First-principles data

Crystal; System; Method; Remark; Result
interstitial H in amorphous In-Ga-Zn oxide (In:Ga:Zn = 1:1:2); 162-atom sample no. 6, Fermi level at the conduction band minimum, against ½H2; DFT-r2SCAN; "a learned potential made the glass; not checked against measurements"; "defect formation energy at the lowest-energy site, q = +1 -1.24 eV; minimum formation energy across sites in the -1 charge state, excluding non-hydride configurations at -1 0.67 eV"
V_O defect in amorphous InGaZnO4 with a low density of 5.24 g/cm³; 168-atom sample no. 5, Fermi level at the conduction band minimum, against ½O2; HISS; "a learned potential made the glass; not checked against measurements; corrected for the glass's own relaxation"; defect formation energy at the lowest-energy site, q = +2 3.00 eV